DFT results

indium chromium sulfide InCr5S8 in C2/m | PBEsol+DMFT | largest screened d-shell local moment in the paramagnetic phase: 2.995 Bohr magnetons | max. instantaneous d moment: 3.231 Bohr magnetons
FeS in P63/mmc | PBEsol+DMFT (remark: doubtful: the result may owe much to the strain of another method's geometry) | largest screened d-shell local moment in the paramagnetic phase: 0.662 Bohr magnetons | max. instantaneous d moment: 1.819 Bohr magnetons | ratio of the quasiparticle effective mass to the band mass: 1.806
manganese mercury selenide MnHg3Se4 in P-43m, ε_biax = -0.5% in the (111) plane | PBEsol+DMFT | largest screened d-shell local moment in the paramagnetic phase: 4.483 Bohr magnetons | max. instantaneous d moment: 4.529 Bohr magnetons
lanthanum nickel phosphide La2NiP in Pnma | PBEsol+DMFT | largest screened d-shell local moment in the paramagnetic phase: 0.061 Bohr magnetons | max. instantaneous d moment: 1.024 Bohr magnetons | ratio of the quasiparticle effective mass to the band mass: 1.097
NiTeMoO6 in P2_12_12 | PBEsol+DMFT (remark: not the ground state) | largest screened d-shell local moment in the paramagnetic phase: 1.872 Bohr magnetons | max. instantaneous d moment: 1.908 Bohr magnetons
nickel copper chloride NiCuCl6 in R-3 | PBEsol+DMFT | largest screened d-shell local moment in the paramagnetic phase: 0.106 Bohr magnetons | max. instantaneous d moment: 1.255 Bohr magnetons | ratio of the quasiparticle effective mass to the band mass: 1.034
TiWMoCo in Imm2, -0.5% uniaxial strain along [010] | PBEsol+DMFT | largest screened d-shell local moment in the paramagnetic phase: 0.451 Bohr magnetons | max. instantaneous d moment: 1.728 Bohr magnetons | ratio of the quasiparticle effective mass to the band mass: 1.398
zirconium chromium phosphide ZrCrP in Pnma | PBEsol+DMFT | largest screened d-shell local moment in the paramagnetic phase: 1.460 Bohr magnetons | max. instantaneous d moment: 2.459 Bohr magnetons | ratio of the quasiparticle effective mass to the band mass: 2.684
cobalt nickel phosphide CoNiP in P4/nmm | PBEsol+DMFT | largest screened d-shell local moment in the paramagnetic phase: 0.053 Bohr magnetons | max. instantaneous d moment: 1.377 Bohr magnetons | ratio of the quasiparticle effective mass to the band mass: 1.296
intermetallic NbCrPt6 in P4/mmm | PBEsol+DMFT | largest screened d-shell local moment in the paramagnetic phase: 3.961 Bohr magnetons | max. instantaneous d moment: 4.107 Bohr magnetons
Hf2Pt2Co2ZnGa in P-4m2, at 3 GPa | PBEsol+DMFT | largest screened d-shell local moment in the paramagnetic phase: 0.888 Bohr magnetons | max. instantaneous d moment: 1.554 Bohr magnetons | ratio of the quasiparticle effective mass to the band mass: 2.668
chromium tantalum hafnium carbide Cr2TaHfC4 in P2/m | PBEsol+DMFT (remark: not the ground state) | largest screened d-shell local moment in the paramagnetic phase: 1.478 Bohr magnetons | max. instantaneous d moment: 2.341 Bohr magnetons | ratio of the quasiparticle effective mass to the band mass: 2.883